Computed values

## PbSi₅ in C2/m
PBE results
remark: doubtful: it includes the strain energy of another functional's geometry
formation energy: 0.2 eV per atom

## LaNi₉Si₄ in I4/mcm
PBE results
formation energy: -0.6 eV per atom

## Mg3Ge2O7 in Cmc21
MACE-MPA-0 (machine-learned potential) results
formation energy: -2.3 eV per atom

## TiSiC₂ in R3m
PBE results
formation energy: -0.1 eV per atom

## YAg₂Al₃ in P6/mmm
LDA results
remark: doubtful: it includes the strain energy of another functional's geometry
formation energy: -0.3 eV per atom

## MgAl₂ZrO₆ in Imm2
r2SCAN results
remark: doubtful: it includes the strain energy of another functional's geometry
formation energy: -3.3 eV per atom

## BaSrTa2O6 in Amm2
MACE-MPA-0 (machine-learned potential) results
formation energy: -2.8 eV per atom

## In₃Ga₄N₇ in R3m
PET-OMAD-S (machine-learned potential) results
formation energy: -0.3 eV per atom

## Hg₂Mg₂S₃Se in P3m1
PET-OMAD-S (machine-learned potential) results
formation energy: -0.8 eV per atom

## GaAlO₃ in Cm
RPBE results
remark: doubtful: it includes the strain energy of another functional's geometry
formation energy: -2.1 eV per atom

## NaTl (sodium thallide) in P4/mmm, P4/mmm ordering
PBE results
formation energy: -0.1 eV per atom
lab value: NaTl (Fd-3m): formation enthalpy -33.08 kJ/mol (298 K)

## In₄NP₂As in R3m
PBE results
formation energy: -0.1 eV per atom

## Sr₂CuFe₂O₅ in Immm
PBE+U results
formation energy: -2.0 eV per atom

## Hf₃Zr in Pmm2
PBEsol results
formation energy: 0.0 eV per atom

## Li₂AgF₆ in P4̄2₁m
SevenNet-0 (machine-learned potential) results
formation energy: -1.7 eV per atom

## In2Al3As3Sb2 in R3m
PBE results
remark: doubtful: it includes the strain energy of another functional's geometry
formation energy: -0.2 eV per atom

## InGaN2 in R3m
PET-OMat-S (machine-learned potential) results
formation energy: -0.2 eV per atom

## SnSiC₂ in P3m1
PBEsol results
formation energy: 0.9 eV per atom

## YTe (yttrium monotelluride) in P6̄m2
LDA results
formation energy: -1.4 eV per atom

## HfZrO₄ (HZO) in Pmmn
r²SCAN+D3(BJ)-ATM results
formation energy: -3.8 eV per atom

## Ir₃Ga in Pm3̄m
PBEsol results
formation energy: 0.0 eV per atom

## InY₃Al₂N₆ in P3m1
BLYP results
remark: doubtful: it includes the strain energy of another functional's geometry
formation energy: -1.1 eV per atom

## Sn₅SbAs₆ in Cm
PET-OMAD-S (machine-learned potential) results
formation energy: 0.0 eV per atom

## InScSbI in P-6m2
rev-vdW-DF2 results
formation energy: -0.5 eV per atom